Crystal & Case & Functional & Remark & Result \\
\hline
elementary step CHCHCCHC* + * → CHCCHC* + CH* on Rh(100) & - & r²SCAN+rVV10//rev-vdW-DF2 & not checked against measurements & reaction energy with each species adsorbed separately -0.67 eV \\
*MoOI$_{3}$ → *MoOI$_{2}$ + *I on Mo$_{5}$Si$_{3}$(110) (Si-terminated) & - & rev-vdW-DF2 & this method puts whole depositions too far uphill & reaction energy with each species adsorbed separately -1.02 eV \\
reaction CH3* → CH2* + H* on Si-terminated Mo3Si(110) precovered with 7.4 CH3 per nm² & simulation cell of 1.35 nm² in the surface plane & RPBE//rev-vdW-DF2 & not checked against measurements; the layer rearranges into a lower form than its reference; the layer has a lower arrangement that the search missed & reaction energy with each species adsorbed separately 0.41 eV \\
the reaction Al(CH3CH(CH2)CH3)(iPr-amd)* → Al(iPr-amd)* + CH3CH(CH2)CH3* on Al/Cu-terminated η2-CuAl(001) (axes b < c < a) & iPr-amd: N,N'-diisopropylacetamidinate & optB88-vdW//rev-vdW-DF2 & this method puts whole depositions too far uphill & reaction energy with each species adsorbed separately 0.52 eV \\
silanol-terminated alpha-cristobalite SiO$_{2}$ (101) surface, 4.9 OH nm⁻², all single silanols & etch step (*NH)(*O)2SiF + HF(g) + NH3(g) → (*O)2SiF2···*NH2 + NH3(g) (HF adding across the Si-N back bond, with NH3 as the proton's relay; NH in place of one of the site's O neighbours), lateral cell area of 1.63 nm² & HSE06-D3(BJ)//r²SCAN+rVV10 & not checked against measurements & ΔE$_{rxn}$ (separated reactants → separated products) -0.45 eV; reaction energy to the adsorbed products, referenced to the separated reactants, excluding desorption -1.06 eV; energy to desorb the gaseous product 0.61 eV \\
amorphous-phase Zn$_{2}$SiO$_{4}$ & reaction Si-O + H2 → Si-H + H-O of one molecule with one Si-O bond, single site picked for low TS energy, d(Si–O) = 1.6 Å, attacked Si coordination 4 O, leaving O coordination 1 Si + 1 Zn, ∠Si–O–Zn = 109° & r²SCAN on r²SCAN+rVV10 geometries & the same calculation in r2SCAN+rVV10 missed its lab check on reaction energies; a learned potential made the glass; other bonds change too; the search is unsure in glasses with a metal; reducing the cations instead may be far more favourable & reaction energy relative to the gas-phase molecule and the pristine glass (negative = exothermic) 0.56 eV \\
adsorbed HCHO → adsorbed HCO + adsorbed H on θ-CuAl$_{2}$(101) with Al/Cu termination & - & RPBE//rev-vdW-DF2 & not checked against measurements; the surface itself rearranges & reaction energy with each species adsorbed separately 0.73 eV \\
porous organosilicate glass (SiCOH) with two methyl groups to three Si (modelled as Si27C18O45H54) & reaction Si-CH3 + H2S → Si-SH + CH4 of one molecule with one Si-CH3 bond, at one 1.84 Å bond picked as typical, with the attacked Si bonded to 3 O and 1 C, and the leaving C to 3 H and 1 Si at angles of 110°, 111° and 111° to the bond & r²SCAN on r²SCAN+rVV10 geometries & the same calculation in r2SCAN+rVV10 missed its lab check on reaction energies; the glass is a bond-switching model & energy change on reaction (starting from the free gas and the empty glass, by-product lost to the gas phase, negative if energetically favoured) -0.62 eV \\
elementary step cyclo[CCH$_{2}$CH$_{2}$CHCCHCH$_{2}$CH]* + O* -> cyclo[CCHCH$_{2}$CHCCHCH$_{2}$CH]* + OH* on the Pt(111) surface & - & rev-vdW-DF2 & not checked against measurements & reaction energy with each species adsorbed separately -0.04 eV \\
a-InGaZnO$_{4}$ (6.9 OH/nm²) & reaction O-H* + O-TaCl4* → (O)2TaCl3* + HCl (later ligand exchange; following O-H* + TaCl5 → O-TaCl4* + HCl; the grafted Ta is bonded to one O and one OH of the surface), periodic cell with a 1.16 nm² cross section & rev-vdW-DF2//r²SCAN+rVV10 & not checked against measurements; one patch of a glass that a learned potential made & reaction energy to the separated products 0.81 eV; reaction energy with the products still adsorbed 0.64 eV; energy of desorption of the volatile reaction product 0.17 eV \\
formation of C$_{2}$H$_{5}$* and I* from CH$_{3}$CH$_{2}$I* on the Ir(111) slab with EtCp preadsorbed at a surface density of 1.9 nm⁻² & simulation cell of 1.61 nm² in the surface plane & optB88-vdW//rev-vdW-DF2 & not checked against measurements & reaction energy with each species adsorbed separately -1.20 eV \\
CuCl(110) & ligand transfer Cl* + Al(CH3)3 → CH3* + AlCl(CH3)2, which hands CH3 to a top Cu atom (originally bonded to 3 Cl), 1.60 nm² cell & RPBE//r²SCAN+rVV10 & not checked against measurements; the product has a lower form; the whole slab distorted, so it may not be the real surface & ΔE$_{rxn}$ (separated reactants → separated products) 0.15 eV \\
reaction Al(CH2CHCH2)(N(CH3)2)* → Al(N(CH3)2)* + CH2CHCH2* on Al-terminated NiAl(100) & - & r²SCAN+rVV10//rev-vdW-DF2 & this method puts whole depositions too far uphill & reaction energy with each species adsorbed separately -0.46 eV \\
surface dissociation step SiCl$_{3}$* + * → SiCl$_{2}$* + Cl* on Si/Ti-terminated Ti$_{5}$Si$_{3}$(0001) & - & r²SCAN+rVV10//rev-vdW-DF2 & not checked against measurements; run without spin, with rev-vdW-DF2's change with spin added; the program warned about an electronic state & reaction energy with each species adsorbed separately -1.47 eV \\
elementary step CH$_{3}$CH$_{2}$I(ad) → C$_{2}$H$_{5}$(ad) + I(ad) on acac-modified Mo(110) (ligand density 2.3 nm⁻²) & 1.75 nm² cell, acac: acetylacetonate & RPBE//rev-vdW-DF2 & not checked against measurements; the layer rearranges into a higher form than its reference, and a lower one may exist; the layer has a lower arrangement that the search missed & reaction energy with each species adsorbed separately -1.51 eV \\
otherwise hydrogen-terminated Si(110) surface & reaction F* + H* → HF(g) (recombinative desorption) at two top atoms that face each other across a trough (Si-F and Ge-H), 1.25 nm² slab cell & rev-vdW-DF2//r²SCAN+rVV10 & not checked against measurements & ΔE$_{rxn}$ (separated products) 2.90 eV; ΔE$_{rxn}$ (adsorbed products, before desorption) 2.52 eV; desorption energy of the volatile product 0.39 eV \\